First-principles data

crystal, space group, case, functional, result
titanium disilicide, "Cmcm, No. 63", Ti-site Re, r2SCAN meta-GGA, "partial charge on rhenium from Bader analysis -0.49 e; Re site moment, m(Re) 0 Bohr magnetons; Ω_rel -2.2 Å3; shortest Re-Si interatomic distance 2.57 Å"
Al1 Ir1, "Pm-3m, No. 221", Al-site Re, r2SCAN meta-GGA, "partial charge on rhenium from Bader analysis 0.50 e; Re site moment, m(Re) 1.63 Bohr magnetons; Ω_rel 6.3 Å3; shortest Re-Ir interatomic distance 2.63 Å; shortest Re-Al interatomic distance 3.00 Å"
iridium monosilicide, "Pnma, No. 62", Si-site Re, r2SCAN meta-GGA, "partial charge on rhenium from Bader analysis 0.83 e; Re site moment, m(Re) 0 Bohr magnetons; Ω_rel 6.7 Å3; shortest Re-Ir interatomic distance 2.42 Å; shortest Re-Si interatomic distance 2.80 Å"
Ta4N5, I4/m, Re migration by the interstitial mechanism, r2SCAN meta-GGA, Bader charge on Re at the saddle point 1.11 e; Re magnetic moment at the saddle point 0 Bohr magnetons; V_rel (saddle point) 15.7 Å3; shortest Re–N separation in the transition-state geometry 2.08 Å; shortest Re–Ta separation in the transition-state geometry 2.70 Å